DFT results

Ga2SeS (space group #186), sheet, 2L | r2SCAN+rVV10 (remark: doubtful) | CBM depth below vacuum: 3.62 eV
calcium sulfate (space group #216), (110) surface, 12.0 Å slab | PBE+D4 | CBM depth below vacuum: 2.51 eV
Ga2Al3As5 (space group R3m), (11-20) surface, 8.1 Å film | PBE | CBM depth below vacuum: 4.08 eV
HZO (space group #65), (010) surface, 13.8 Å slab | PBEsol | CBM depth below vacuum: 3.88 eV